Crystal	Space group	Case	Method	Result
Ag2PdPt3S8 (silver palladium platinum sulfide)	P2/m	-	r2SCAN+rVV10	ρ_calc 7.22 g cm⁻³; energy above the lowest-energy combination of other phases 21 meV atom⁻¹; cohesive energy of the solid 4.17 eV/atom
NeY3Ni19B10	C2/m	treated as non-magnetic	r2SCAN	ρ_calc 7.50 g cm⁻³; cohesive energy of the solid 5.22 eV/atom; electronic density of states at the Fermi level N(EF) 0.489 per eV per atom
Na15Pt8InH16F64	C2	-	r2SCAN	ρ_calc 4.45 g cm⁻³; energy above the lowest-energy combination of other phases 38 meV atom⁻¹; cohesive energy of the solid 3.60 eV/atom
intermetallic Ca2Pd2Bi	Immm	-	r2SCAN+rVV10	ρ_calc 7.21 g cm⁻³; energy above the lowest-energy combination of other phases 50 meV atom⁻¹; cohesive energy of the solid 3.96 eV/atom; electronic density of states at the Fermi level N(EF) 0.35 per eV per atom